{"formula": "Cs₂InRhTe₂Se₂", "sg": "R-3m, no. 166", "case": "temperature: 300, doping: 20", "xc": "r2SCAN", "Fermi surface complexity factor at 300 K for an electron concentration of 10²⁰ cm⁻³": 3.6, "best-to-worst-axis S²σ ratio at 300 K, at the electron concentration that maximises the best-axis S²σ": 17.9, "p-type Fermi surface complexity factor Nv*K* at 10²⁰ cm⁻³ and 300 K": 0.5, "best-to-worst-axis S²σ ratio at 300 K, at the hole concentration that maximizes the best-axis S²σ": 68.0}